DFT results

a stack of MoSe2, MoSe2 and WSe2 (bottom to top) in AbA BcB CaC stacking, sites lettered from the bottom, anions in capitals, strained to a common lattice by HSE06 on r²SCAN+rVV10 geometries (remark: not checked against measurements) -> theoretical band gap 1.57 eV
SiHBr2* → SiBr2* + H* on Si-terminated TiSi(210) (b < c < a) by r²SCAN+rVV10//rev-vdW-DF2 (remark: not checked against measurements) -> reaction energy (each species adsorbed separately) 0.14 eV
amorphous SiO2 with 4.1 OH per nm², (dimethylamino)trimethylsilane adsorbed, 1.45 nm² cell, gas at 10 Pa by transition-state theory on r²SCAN+rVV10 (remark: not checked against measurements; one patch of a glass that a learned potential made; the slab has a lower form) -> log10 of the equilibrium fractional coverage by the intact molecule, ignoring reactions (250 °C) -4.5
GeSi3 (No. 115), Sr_Si defect, ordered alloy, Wyckoff position 2g with 2 Si and 2 Ge neighbors at an average distance of 2.38 Å by r²SCAN with HSE06 band edges (remark: a charge may not be stable; this method missed its lab check on levels) -> zero phonon line (hole capture at charge -1) 0.70 eV, relaxation energy (hole capture at charge -1) 0.06 eV, emission width at 300 K (hole capture at charge -1) 0.14 eV